- CdHg3PbSe5 (Imm2): rMS-RPBEl (remark: doubtful: it includes the strain energy of another functional's geometry) formation energy -0.25 eV/atom